DFT results

With DFT (r2SCAN), we obtain for the (100) surface of Pt3Si (Pnma) (5.5 Å film) a work function of 5.10 eV.